{"compound": "orthorhombic BaZn2O3", "space_group": "Immm", "system": "(011) face", "method": "DD-RSH-CAM, as a correction to r²SCAN", "remark": "about 1.4 eV more on a face of like energy", "E_vac − E_VBM (DD-RSH-CAM) [eV]": 4.51, "electron affinity (EA) from the DD-RSH-CAM hybrid functional [eV]": 0.16}
{"compound": "monoclinic Ba3Al2P4", "space_group": "C2/c", "method": "r²SCAN+rVV10", "net magnetization [Bohr magnetons per atom]": 0.0}